* Ti2PdZn [P4/mmm], -3% biaxial strain in the (001) plane, other dimensions held: PET-OMAD-S (machine-learned potential) (remark: doubtful: it relaxed to a cell whose proportions differ from the given one's by over 8%) total energy per atom referenced to zero strain 26.10 meV/atom, mean in-plane normal stress in the tension-positive convention -9.952 GPa
* tin(IV) oxide [I4/m], +1.6% uniaxial strain along [001], other dimensions held: vdW-DF-cx total energy per atom referenced to zero strain 3.149 meV/atom, stress along the uniaxial loading direction (positive for tension) 3.947 GPa
* AlSc3O6 [R3], +1.5% uniaxial strain along [0001]: DFT-PBE total energy per atom referenced to zero strain 1.543 meV/atom, stress along the uniaxial loading direction (positive for tension) 3.159 GPa
* lithium metaniobate [P2_1/c], -2.25% uniaxial strain along [100]: DFT-PBEsol total energy per atom referenced to zero strain 1.082 meV/atom, stress along the uniaxial loading direction (positive for tension) -1.272 GPa
* Pt4Ni2Ge2Si [Amm2], -2% biaxial strain in the (001) plane: PET-OMat-S (machine-learned potential) total energy per atom referenced to zero strain 8.333 meV/atom, mean in-plane normal stress in the tension-positive convention -4.587 GPa
* β-tritin tetranitride, -2% biaxial strain in the (0001) plane: DFT-r2SCAN (remark: doubtful) total energy per atom referenced to zero strain 10.13 meV/atom
* SnGe3O8 [Immm], +1.2% uniaxial strain along [010]: rigid-ion Morse (force field) total energy per atom referenced to zero strain 1.746 meV/atom, stress along the uniaxial loading direction (positive for tension) 4.591 GPa
* BST 50/50 [P4/mmm], +2.4% uniaxial strain along [100]: rigid-ion Morse (force field) total energy per atom referenced to zero strain 5.131 meV/atom, stress along the uniaxial loading direction (positive for tension) 5.423 GPa